DFT results

gaseous RuF2(NH2), name: amidodifluororuthenium
functional: ωB97X-D3(BJ)
remark: a ground state's spin is unsure
ruthenium–fluorine distance (centre to ligand): 1.853 Å
Ru–N interatomic distance: 1.805 Å
θ_F-Ru-F: 126 degrees
F–Ru–N angle: 117 degrees

encounter complex for gas-phase conversion of RuF5 and BH3 into RuHF4 and BH2F by ligand exchange, spin-3/2 state
functional: ωB97X-D3(BJ)
Ru–F distance (bond broken in the reaction): 2.19 Å
Mayer bond order of the reaction's scissile Ru–F bond: 0.22
B–H distance (bond broken in the reaction): 1.28 Å
Mayer bond order of the reaction's scissile B–H bond: 0.68
Ru-H internuclear distance for the bond formed in going from reactants to products: 3.27 Å
MBO of the Ru–H bond that forms in the reaction: 0.00

gaseous RuF2(CO), name: carbonyldifluororuthenium
functional: ωB97X-D3(BJ)
ruthenium–fluorine distance (centre to ligand): 1.899 Å
Ru–C interatomic distance: 1.819 Å
C–Ru–F angle: 98 degrees
θ_F-Ru-F: 164 degrees

gaseous RuF3⁻, quintet, anion of: ruthenium trifluoride
functional: ωB97X-D3(BJ)
ruthenium–fluorine distance (centre to ligand): 2.012 Å
smallest fluorine–ruthenium–fluorine angle: 119 degrees
largest angle subtended at Ru by two F atoms: 121 degrees

gaseous RuF(CO)3⁺, singlet, cation of: tricarbonylfluororuthenium
functional: ωB97X-D3(BJ)
Ru–F interatomic distance: 1.857 Å
shortest central atom–ligand distance d(Ru–C): 1.871 Å
maximum Ru–C distance (central atom to ligand): 1.961 Å
smallest carbon–ruthenium–carbon angle: 88 degrees
largest angle subtended at Ru by two C atoms: 89 degrees
smallest C–Ru–F bond angle: 104 degrees

gaseous RuF(CO)4, name: tetracarbonylfluororuthenium
functional: ωB97X-D3(BJ)
Ru–F interatomic distance: 1.984 Å
shortest central atom–ligand distance d(Ru–C): 1.892 Å
maximum Ru–C distance (central atom to ligand): 1.980 Å
smallest carbon–ruthenium–carbon angle: 92 degrees
largest angle subtended at Ru by two C atoms: 165 degrees
smallest C–Ru–F bond angle: 87 degrees

gas-phase abstraction from RuF5 by atomic hydrogen to form RuF4 and HF
functional: ωB97X-D3(BJ)
length of the first reactant's ruthenium–fluorine bond undergoing reaction: 1.83 Å
BO_Mayer(Ru–F) of the reacting bond in reactant 1: 0.89
Ru Hirshfeld charge (first reactant): 1.02 e

the gas-phase ligand exchange RuOF4 + BH3 → RuH(O)F3 + BH2F
functional: ωB97X-D3(BJ)
length of the first reactant's ruthenium–fluorine bond undergoing reaction: 1.83 Å
BO_Mayer(Ru–F) of the reacting bond in reactant 1: 0.83
Ru Hirshfeld charge (first reactant): 1.00 e
r(B-H) for the reacting bond of reactant 2: 1.20 Å
MBO(B–H) for the reacting bond in the second reactant: 0.98
Hirshfeld charge at the B center of the second reactant: 0.18 e